HfZrN2Cl2, atomically thin sheet by SevenNet-l3i5 (machine-learned potential) => mean in-plane Young's modulus of the sheet 99.93 N/m
InSbSe3, sheet by PBE => mean in-plane Young's modulus of the sheet 31.40 N/m
Hf2N2ClBr, sheet by SevenNet-0 (machine-learned potential) => mean in-plane Young's modulus of the sheet 95.92 N/m
ZrSSe, atomically thin sheet by PET-MAD-S 1.6+D3(BJ) (machine-learned potential) => mean in-plane Young's modulus of the sheet 70.92 N/m
MoSTe, sheet by vdW-DF-cx => mean in-plane Young's modulus of the sheet 109.7 N/m
GeSSe, sheet by MACE-MPA-0 (machine-learned potential) => mean in-plane Young's modulus of the sheet 53.83 N/m
GeO (germanous oxide), atomically thin sheet by PBE (remark: doubtful) => mean in-plane Young's modulus of the sheet 56.06 N/m
GeSe (germanium(II) selenide), atomically thin sheet by PBE => mean in-plane Young's modulus of the sheet 34.81 N/m
PtS2 (platinum disulphide), atomically thin sheet by r2SCAN => mean in-plane Young's modulus of the sheet 89.42 N/m
MoTe2 (molybdenum(IV) telluride), atomically thin sheet by PBEsol => mean in-plane Young's modulus of the sheet 88.19 N/m
ordered AlSe0.5S0.5, atomically thin sheet by PBEsol => mean in-plane Young's modulus of the sheet 76.16 N/m
TaSe2, sheet by CHGNet 0.3.0 (machine-learned potential) => mean in-plane Young's modulus of the sheet 33.33 N/m
SnS2, sheet by PET-OMAD-S (machine-learned potential) => mean in-plane Young's modulus of the sheet 63.41 N/m
InSe (indium(II) selenide), atomically thin sheet by PET-MAD-S 1.6 (machine-learned potential) => mean in-plane Young's modulus of the sheet 50.48 N/m
MoS2 (moly disulfide), atomically thin sheet by GFN1-xTB (tight binding) => mean in-plane Young's modulus of the sheet 78.83 N/m
MoSeTe, sheet by PBEsol => mean in-plane Young's modulus of the sheet 100.7 N/m